Calculated properties

DFT-LDA gives the point defect Mo<sub>Te</sub><sup>×</sup> (next to 3 Mo) in WMoTe<sub>4</sub> (tungsten molybdenum telluride) (space group P-6m2, hexagonal) (24-atom cell, chemical potentials of the pure elements) (remark: doubtful: it includes the strain energy of another functional's geometry) a formation energy E<sub>f</sub> of 4.61 eV.
DFT (PBE) gives the point defect Ga<sub>i</sub><sup>×</sup> in ScGa<sub>2</sub>AlN<sub>4</sub> (scandium gallium aluminum nitride) (space group P-42m, tetragonal) (32-atom cell, chemical potentials of the pure elements) a formation energy E<sub>f</sub> of 5.46 eV.
PW91 gives the point defect V<sub>Se</sub><sup>×</sup> in Bi<sub>2</sub>O<sub>2</sub>Se (bismuth oxyselenide) (space group I4/mmm, tetragonal) (25-atom cell, chemical potentials of the pure elements) (remark: doubtful: it includes the strain energy of another functional's geometry) a formation energy E<sub>f</sub> of 2.54 eV.
PET-OMat-S (machine-learned potential) gives the point defect V<sub>Ru</sub><sup>×</sup> in B2 ruthenium aluminide (32-site supercell, μ_Al at the Al-rich limit) a formation energy E<sub>f</sub> of 0.13 eV.
revPBE+D3(BJ) gives the point defect V<sub>Na</sub><sup>×</sup> in NaZnAs (sodium zinc arsenide) (space group P4/nmm, tetragonal) (24-atom cell, chemical potentials of the pure elements) (remark: doubtful: it includes the strain energy of another functional's geometry) a formation energy E<sub>f</sub> of 1.95 eV.
PET-MAD-S 1.6 (machine-learned potential) gives the point defect V<sub>N</sub><sup>×</sup> in δ′-niobium mononitride (36-site supercell, μ_N at the N-rich limit) a formation energy E<sub>f</sub> of 1.92 eV.
rev-vdW-DF2 gives the point defect V<sub>Mo</sub><sup>×</sup> (next to 3 S and 3 Te) in Mo<sub>2</sub>S<sub>2</sub>SeTe (space group P3m1, trigonal) (24-atom cell, chemical potentials of the pure elements) a formation energy E<sub>f</sub> of 3.75 eV.
DFT (PBE) gives a neutral Se vacancy (next to 2 Mo and 1 W) in WMo3Se3Te5 (space group Pm) (24-atom cell, from the pure elements) (remark: doubtful: it includes the strain energy of another functional's geometry) a formation energy E<sub>f</sub> of 2.17 eV.
optB88-vdW predicts that the point defect Mo<sub>Ta</sub><sup>×</sup> in TaMoS<sub>3</sub>Se (space group P3m1, trigonal) (24-atom cell, chemical potentials of the pure elements) (remark: doubtful: it includes the strain energy of another functional's geometry) has a formation energy E<sub>f</sub> of 0.56 eV.
vdW-DF-cx predicts that the point defect V<sub>S</sub><sup>×</sup> (site 5 of 8) in NbW<sub>2</sub>MoS<sub>8</sub> (niobium tungsten molybdenum sulfide) (space group P3m1, trigonal) (36-atom cell, chemical potentials of the pure elements) (remark: doubtful: it includes the strain energy of another functional's geometry) has a formation energy E<sub>f</sub> of 3.59 eV.
PBE+D3(BJ) predicts that the point defect Ga<sub>Al</sub><sup>×</sup> in Al<sub>3</sub>GaN<sub>4</sub> (aluminum gallium nitride) (space group Pm-3m, cubic) (32-atom cell, chemical potentials of the pure elements) (remark: doubtful: it includes the strain energy of another functional's geometry) has a formation energy E<sub>f</sub> of 2.65 eV.
PET-OMat-S (machine-learned potential) gives the point defect V<sub>Ge</sub><sup>×</sup> in GeSi<sub>3</sub>C<sub>3</sub>Sn (space group Cm, monoclinic) (32-atom cell, chemical potentials of the pure elements) a formation energy E<sub>f</sub> of 1.69 eV.
r2SCAN meta-GGA gives the point defect V<sub>N</sub><sup>×</sup> in Ti<sub>2</sub>CN (space group R-3m, rhombohedral) (32-atom cell, chemical potentials of the pure elements) a formation energy E<sub>f</sub> of 3.15 eV.
SevenNet-0 (machine-learned potential) predicts that the point defect V<sub>N</sub><sup>×</sup> (next to 1 Al and 5 Sc) in Sc<sub>3</sub>AlN<sub>4</sub> (scandium aluminum nitride) (space group Cmmm, orthorhombic) (32-atom cell, chemical potentials of the pure elements) has a formation energy E<sub>f</sub> of 3.14 eV.
PW91 gives a neutral Ga vacancy (site 2 of 2) in InGa5As6 (space group P31m) (36-atom cell, from the pure elements) (remark: doubtful: it includes the strain energy of another functional's geometry) a formation energy E<sub>f</sub> of 2.48 eV.
MACE-MPA-0 (machine-learned potential) gives the point defect V<sub>Sr</sub><sup>×</sup> (6-fold site) in Sr<sub>2</sub>SbCl (space group P3m1, trigonal) (36-atom cell, chemical potentials of the pure elements) a formation energy E<sub>f</sub> of 2.28 eV.
DFT (PBEsol) gives the point defect V<sub>Si</sub><sup>×</sup> (site 3 of 4) in SnSi<sub>4</sub>Ge<sub>5</sub> (space group Cm, monoclinic) (30-atom cell, chemical potentials of the pure elements) a formation energy E<sub>f</sub> of 2.47 eV.
DFT (PBEsol) gives a neutral Si vacancy in Ge3Si (space group P63mc) (32-atom cell, Ge-rich) (remark: doubtful: it includes the strain energy of another functional's geometry) a formation energy E<sub>f</sub> of 1.92 eV.
DFT (PBEsol) gives the point defect H<sub>i</sub><sup>×</sup> in GeSi<sub>5</sub> (space group P2/m, monoclinic) (24-site supercell, μ_Si at the Si-rich limit) (remark: doubtful: it includes the strain energy of another functional's geometry) a formation energy E<sub>f</sub> of 1.21 eV.
DFT (PBEsol) gives a neutral Cd vacancy (next to 4 S) in HgCd3S3Se (space group P3m1) (32-atom cell, from the pure elements) (remark: doubtful) a formation energy E<sub>f</sub> of 3.70 eV.
PET-OMat-S (machine-learned potential) gives the point defect V<sub>Sn</sub><sup>×</sup> in Rb<sub>2</sub>SnBr<sub>3</sub>Cl<sub>3</sub> (space group Fmm2, orthorhombic) (36-atom cell, chemical potentials of the pure elements) a formation energy E<sub>f</sub> of 5.02 eV.
DFT (PBEsol) predicts that the point defect V<sub>O</sub><sup>×</sup> (site 2 of 3) in In<sub>2</sub>O<sub>3</sub> (indium(III) oxide) (space group R3m, rhombohedral) (35-site supercell, μ_O at the O-rich limit) has a formation energy E<sub>f</sub> of 3.09 eV.
DFT (PBE) gives a neutral Ir vacancy in IrCo2 (space group Immm) (under +4.5% of biaxial strain in the (010) plane, 24-atom cell, Co-rich) a formation energy E<sub>f</sub> of 2.20 eV.
PET-OMat-S (machine-learned potential) gives a neutral Sn-on-Si antisite (site 1 of 5) in SnSi5C6 (space group P3m1) (48-atom cell, from the pure elements) a formation energy E<sub>f</sub> of 2.63 eV.